First-principles data

cesium potassium calcium phosphide CsKCa2P2 (P4mm, #99) by SCAN → electron effective mass 0.31 m_e